Simulation summary

According to DFT-r2SCAN, C4MoTa2V (P6_3/mmc, hexagonal) has a mass density of 11.09 g cm⁻³, an energy relative to competing phases of 61 meV/atom, an atomisation energy per atom of 7.56 eV/atom and an electronic DOS g(E_F) of 0.19 per eV per atom.

At the r2SCAN+D4 level, Pt3Te2 (R-3m, rhombohedral) shows a mass density of 12.71 g cm⁻³, an energy relative to competing phases of 88 meV/atom and an electronic DOS g(E_F) of 0.49 per eV per atom.

At the r2SCAN+rVV10 level, Cu2NaSb2Sr (P-3m1, trigonal) shows a mass density of 5.39 g cm⁻³, an energy relative to competing phases of 49 meV/atom, an atomisation energy per atom of 3.33 eV/atom and an electronic DOS g(E_F) of 0.25 per eV per atom.

At the r2SCAN+rVV10 level, AgBi5Te2 (P-3m1, trigonal) shows a mass density of 8.73 g cm⁻³, an energy relative to competing phases of 31 meV/atom, an atomisation energy per atom of 2.70 eV/atom and an electronic DOS g(E_F) of 0.062 per eV per atom.

At the r2SCAN+rVV10 level, Sn3Te2Se (Cm) shows a mass density of 6.32 g cm⁻³, an energy relative to competing phases of 18 meV/atom and an atomisation energy per atom of 3.35 eV/atom.

At the r2SCAN+rVV10 level, As3Sb (R3, rhombohedral) shows a mass density of 5.59 g cm⁻³ and an atomisation energy per atom of 2.95 eV/atom.

According to r2SCAN+U, FeMn2O3 (I-4m2, tetragonal) has a mass density of 4.61 g cm⁻³.

According to DFT-r2SCAN, chalcopyrite BCuTe2 has a mass density of 6.26 g cm⁻³ and an energy relative to competing phases of 153 meV/atom.